Si$_{2}$CGe (R3m) | DFT (LDA) | electronic DOS in a window of about ±0.2 eV centered on the Fermi energy 0.233 states/eV per atom | average band velocity magnitude at E$_{F}$ 8.398 10⁵ m/s
Cu3Au-type TiZn$_{3}$, (111) slab, 6.7 Å film | DFT-PBEsol | electronic DOS in a window of about ±0.2 eV centered on the Fermi energy 0.895 states/eV per atom
Au$_{3}$CuSn$_{4}$ (C2/m), (100) slab, 16.5 Å film | DFT-PBE | electronic DOS in a window of about ±0.2 eV centered on the Fermi energy 0.465 states/eV per atom
trigonal BaSi2 (P-3m1), (11-20) surface, 6.1 Å film | DFT-PBE | electronic DOS in a window of about ±0.2 eV centered on the Fermi energy 0.572 states/eV per atom